DFT results

- Cs₂ZrBr₃Cl₃ in P1, No. 1: LDA formation energy referenced to the P3̄m1 phases of Cs₂ZrCl₆ and Cs₂ZrBr₆ 6.504 meV per atom